Calculated properties

Crystal  Symmetry  Theory  Remark  Formation energy per atom [eV atom⁻¹]
IrCoGe  P4/nmm  MS2  doubtful: it includes the strain energy of another functional's geometry  -0.12